Relaxed structures from a DFT study of Ge on Al's site next to a vacancy of Al in AlN (P63mc)

They can include metastable forms, forms that only their symmetry keeps from distorting, and reference structures, such as a clean host or a free molecule. Many lattices were held, and may come from another functional. Learned potentials proposed many of the starting structures, and made any amorphous part.

A supercell with the defect (78 Al, 1 Ge and 80 N atoms, charge -1, net moment 1 μB), relaxed in HSE06:
159
Lattice="-12.4285 0 0 6.2142 -5.3817 9.9579 -1.5536 13.4542 0" pbc="T T T"
Al -12.437 1.8 0.018
Al -9.3 1.8 0.014
Al -6.22 1.788 0.016
Al -10.875 4.494 0.006
Al -7.767 4.489 0.003
Al -12.428 7.185 0.015
Al -9.322 7.192 0.018
Al -6.216 7.178 0.003
Al -1.545 9.848 0.013
Al -7.774 9.87 0.013
Al -4.664 9.866 0.006
Al -6.227 12.549 0.016
Al -3.118 12.561 0.021
Al -10.876 9.855 0.095
Ge -12.42 12.556 0.084
Al -9.312 12.564 0.096
N -4.632 -0.91 1.908
N -1.577 -0.907 1.908
N -11.046 -0.793 1.858
N -7.616 -0.802 1.891
N -9.322 1.81 1.902
N -6.198 1.831 1.908
N -3.107 1.79 1.898
N -0.011 1.83 1.906
N -10.875 4.494 1.903
N -7.761 4.484 1.902
N -4.653 4.493 1.895
N -1.566 4.483 1.894
N -9.294 7.148 1.91
N -0.029 7.144 1.908
N -6.208 7.172 1.903
N -3.111 7.176 1.897
N -10.879 9.681 1.889
N -7.756 9.858 1.907
N -4.659 9.857 1.905
N -1.564 9.861 1.901
Al -10.874 0.904 2.488
Al -7.76 0.88 2.485
Al -4.671 0.885 2.48
Al -1.549 0.892 2.484
Al -9.32 3.594 2.489
Al -6.205 3.597 2.489
Al -3.11 3.58 2.483
Al -0.005 3.607 2.489
Al -10.874 6.298 2.483
Al -7.76 6.273 2.492
Al -4.657 6.281 2.486
Al -1.565 6.271 2.49
Al -9.341 8.98 2.484
Al -6.219 8.969 2.491
Al -3.105 8.968 2.49
Al 0.02 8.972 2.485
Al -7.792 11.671 2.483
Al -4.664 11.652 2.495
Al -1.551 11.658 2.488
N -6.192 -1.801 4.402
N -3.102 -1.799 4.399
N -0.008 -1.795 4.392
N -7.762 0.923 4.401
N -4.659 0.896 4.389
N -1.553 0.898 4.39
N 1.549 0.91 4.391
N -9.322 3.593 4.393
N -6.207 3.598 4.393
N -3.109 3.586 4.386
N -0.003 3.597 4.391
N -7.76 6.272 4.397
N -4.657 6.279 4.387
N -1.564 6.272 4.392
N 1.552 6.281 4.392
N -9.304 8.954 4.402
N -6.208 8.965 4.396
N -3.107 8.967 4.393
N -0.018 8.953 4.4
N -9.32 -1.795 4.648
Al -7.723 -0.871 4.942
Al 1.554 9.814 4.945
Al -4.653 -0.898 4.977
Al -1.556 -0.897 4.978
Al 1.516 -0.873 4.97
Al -9.319 1.797 4.977
Al -6.207 1.803 4.975
Al -3.109 1.793 4.975
Al -0.004 1.804 4.975
Al -7.764 4.481 4.978
Al -4.656 4.488 4.98
Al -1.559 4.484 4.981
Al 1.553 4.489 4.977
Al -9.317 7.169 4.974
Al -6.209 7.173 4.973
Al -3.108 7.175 4.982
Al -0.009 7.167 4.977
Al -7.766 9.865 4.976
Al -4.658 9.864 4.98
Al -1.553 9.864 4.98
N -6.209 -3.591 6.885
N -3.106 -3.588 6.88
N -0.003 -3.589 6.881
N 3.107 -3.603 6.876
N -7.757 -0.891 6.872
N -4.655 -0.893 6.882
N -1.554 -0.895 6.881
N 1.544 -0.891 6.882
N -6.208 1.799 6.877
N -3.107 1.797 6.876
N -0.002 1.798 6.877
N 3.106 1.797 6.88
N -7.767 4.483 6.878
N -4.658 4.492 6.878
N -1.555 4.484 6.875
N 1.553 4.484 6.879
N -9.318 7.168 6.882
N -6.21 7.173 6.874
N -3.112 7.174 6.88
N -0.004 7.169 6.88
Al 3.11 -1.797 7.442
Al -7.762 6.276 7.446
Al -6.21 8.965 7.448
Al -6.21 -1.792 7.462
Al -3.106 -1.792 7.469
Al -0.004 -1.797 7.472
Al -7.764 0.901 7.462
Al -4.658 0.903 7.473
Al -1.556 0.901 7.47
Al 1.552 0.902 7.468
Al -6.208 3.591 7.475
Al -3.108 3.592 7.477
Al -0.004 3.591 7.471
Al 3.107 3.59 7.467
Al -4.661 6.279 7.472
Al -1.559 6.276 7.477
Al 1.55 6.278 7.47
Al -3.107 8.966 7.478
Al -0.004 8.964 7.469
Al 3.109 8.966 7.465
N -4.654 -4.5 9.36
N -1.559 -4.481 9.362
N 1.55 -4.49 9.371
N 4.666 -4.489 9.371
N -6.208 -1.797 9.364
N -3.111 -1.793 9.369
N -0.001 -1.794 9.368
N 3.108 -1.797 9.353
N -4.66 0.905 9.373
N -1.556 0.901 9.368
N 1.553 0.9 9.367
N 4.662 0.899 9.362
N -6.219 3.592 9.36
N -3.106 3.598 9.361
N 0.001 3.588 9.369
N 3.108 3.595 9.366
N -7.748 6.285 9.359
N -4.684 6.293 9.384
N -1.562 6.272 9.361
N 1.558 6.277 9.367
Al 3.102 -3.59 9.956
Al 1.555 -0.899 9.951
Al 4.66 -0.896 9.951
Al 3.109 1.795 9.956
